1. amorphous Ti–Ta–Zr–O (15.9 at.% Ti, 9.5 at.% Ta, 6.3 at.% Zr and 68.3 at.% O): r2SCAN with HSE06's shift (remark: a learned potential made the glass) calculated Tauc gap 4.22 eV, refractive index at 633 nm 2.269
2. amorphous La50Al31Si19 oxide: a learned potential density 4.731 g/cm³, number density 68.03 atoms/nm³, mean coordination of the cations 5.60
3. amorphous Hf–Ta–Zr–O (11.7 at.% Hf, 10.7 at.% Ta, 9.1 at.% Zr and 68.5 at.% O): DFT-r2SCAN (remark: a learned potential made the glass) static dielectric constant 19.5
4. amorphous Ti64Pd28Ca8: DFT-r2SCAN (remark: a learned potential made the glass) density 5.950 g/cm³, mean coordination 12.2, mean bond length 2.919 Å, formation energy -0.208 eV/atom
5. amorphous In–Ge–W–O (17.3 at.% In, 9.8 at.% Ge, 6.8 at.% W and 66 at.% O): r2SCAN+rVV10 (remark: a learned potential made the glass) density 6.240 g/cm³, Young's modulus 81.3 GPa, mean coordination of the cations 5.27, mean bond length 2.003 Å, formation energy -1.91 eV/atom
6. amorphous BCN:H (19 at.% B, 20 at.% C, 16 at.% N and 45 at.% H, 1.889 g/cm3): DFT-r2SCAN (remark: a learned potential made the glass) static dielectric constant 5.32
7. amorphous In–Zn–Sn–O (30.1 at.% In, 8.7 at.% Zn, 2.5 at.% Sn and 58.8 at.% O): DFT-r2SCAN (remark: a learned potential made the glass) static dielectric constant 15.3
8. amorphous In70Zn16Si14 oxide: r2SCAN+rVV10 (remark: a learned potential made the glass) density 6.106 g/cm³, Young's modulus 102 GPa, mean coordination of the cations 5.22, mean bond length 2.079 Å, formation energy -1.95 eV/atom
9. amorphous GeSe5S4: r2SCAN+rVV10 (remark: a learned potential made the glass) density 3.349 g/cm³, Young's modulus 11.0 GPa, mean coordination 2.20, mean bond length 2.263 Å, formation energy -0.000847 eV/atom
10. amorphous Sb2Se3: r2SCAN with HSE06's shift (remark: a learned potential made the glass; this method failed a lab check: Tauc gap, between like materials) calculated Tauc gap 1.43 eV
11. amorphous As27Ge18Si14S41: r2SCAN+D3 (remark: a learned potential made the glass) formation energy -0.241 eV/atom
12. amorphous Si69Y31 oxynitride with 50% N: r2SCAN with HSE06's shift (remark: a learned potential made the glass) calculated Tauc gap 4.61 eV, refractive index at 633 nm 1.926
13. amorphous Si–Na–O (29.2 at.% Si, 8.2 at.% Na and 62.5 at.% O): DFT-r2SCAN (remark: a learned potential made the glass) static dielectric constant 4.62
14. amorphous Al–Si–Y–O (21.3 at.% Al, 9.9 at.% Si, 6.8 at.% Y and 62 at.% O): DFT-HSE06 (remark: a learned potential made the glass) calculated gap with tail states 5.20 eV
15. amorphous Zr49Ti31Bi15Al5 oxide: r2SCAN with HSE06's shift (remark: a learned potential made the glass) calculated Tauc gap 3.98 eV, refractive index at 633 nm 2.260
16. amorphous Si–Ca–Mg–O–N (26.1 at.% Si, 11.4 at.% Ca, 3.3 at.% Mg, 43.8 at.% O and 15.4 at.% N): DFT-r2SCAN (remark: a learned potential made the glass) static dielectric constant 8.07
17. amorphous Hf71Si20Al9 oxynitride with 50% N: DFT-r2SCAN (remark: a learned potential made the glass) static dielectric constant 21.5
18. amorphous Si–La–Ca–O (24.6 at.% Si, 8.5 at.% La, 2.5 at.% Ca and 64.4 at.% O): DFT-r2SCAN (remark: a learned potential made the glass) static dielectric constant 9.17
19. amorphous Zn53Ge30W17 oxide: r2SCAN+rVV10 (remark: a learned potential made the glass) density 5.528 g/cm³, Young's modulus 64.3 GPa, mean coordination of the cations 4.45, mean bond length 1.892 Å, formation energy -1.82 eV/atom
20. amorphous Si–O–N (39.2 at.% Si, 25.5 at.% O and 35.3 at.% N): r2SCAN with HSE06's shift (remark: a learned potential made the glass) calculated Tauc gap 5.07 eV, refractive index at 633 nm 1.831
21. amorphous Si–B–La–Y–O–N (20.3 at.% Si, 11.4 at.% B, 6.9 at.% La, 2 at.% Y, 35.6 at.% O and 23.7 at.% N): r2SCAN with HSE06's shift (remark: a learned potential made the glass) refractive index at 633 nm 1.824
22. amorphous Si69Y31 oxynitride with 56% N: DFT-r2SCAN (remark: a learned potential made the glass) static dielectric constant 12.0
23. amorphous Ta–Si–Zr–Y–O (12.1 at.% Ta, 9.6 at.% Si, 7 at.% Zr, 3.2 at.% Y and 68.2 at.% O): r2SCAN+rVV10 (remark: a learned potential made the glass) density 5.496 g/cm³, Young's modulus 81.1 GPa, mean coordination of the cations 5.34, mean bond length 1.972 Å, formation energy -3.20 eV/atom
24. amorphous Ge20As5Se45Te30: DFT-r2SCAN (remark: a learned potential made the glass) static dielectric constant 14.2
25. amorphous Si–Al–O (24.3 at.% Si, 10.9 at.% Al and 64.9 at.% O): DFT-r2SCAN (remark: a learned potential made the glass) static dielectric constant 4.61
26. amorphous Ge22Si19S29.5Se29.5: a learned potential density 3.104 g/cm³, number density 34.58 atoms/nm³, mean coordination 2.801
27. amorphous Zr–Pb–O (20.3 at.% Zr, 19.5 at.% Pb and 60.2 at.% O): DFT-r2SCAN (remark: a learned potential made the glass) static dielectric constant 21.6
28. amorphous Al–Si–O–N (20.4 at.% Al, 20.4 at.% Si, 34.9 at.% O and 24.3 at.% N): r2SCAN with HSE06's shift (remark: a learned potential made the glass) calculated Tauc gap 5.01 eV, refractive index at 633 nm 1.801
29. amorphous Ge21Sb15Te45Se19: DFT-r2SCAN (remark: a learned potential made the glass) static dielectric constant 23.5
30. amorphous GeSbTeSe (atomic ratio Ge:Sb:Te:Se = 14:20:16:50): r2SCAN with HSE06's shift (remark: a learned potential made the glass) refractive index at 1550 nm 3.079
31. amorphous Si–La–Ca–O (19.2 at.% Si, 14 at.% La, 3.7 at.% Ca and 63.1 at.% O): r2SCAN+rVV10 (remark: a learned potential made the glass) density 4.270 g/cm³, Young's modulus 72.8 GPa, mean coordination of the cations 5.52, mean bond length 2.171 Å, formation energy -3.37 eV/atom
32. amorphous GeSbTeSe (atomic ratio Ge:Sb:Te:Se = 37:32:26:5): r2SCAN+rVV10 (remark: a learned potential made the glass) density 5.667 g/cm³, Young's modulus 33.5 GPa, mean coordination 3.14, mean bond length 2.704 Å, formation energy 0.0892 eV/atom